Calculated properties

Formula	Case	Method	net atomic charge of hafnium in the Hirshfeld scheme [e]	Hirshfeld charge on the Cp ligand [e]	Hirshfeld charge on each Cl atom [e]	Integrated spin density on the Hf atom (Hirshfeld partitioning)	Hirshfeld spin population ρ_s(Cp)	Hirshfeld spin population ρ_spin of each Cl
gaseous HfCpCl2	name: dichloro(cyclopentadienyl)hafnium	ωB97X-D3(BJ)	0.46	0.01	-0.24	0.84	0.13	0.01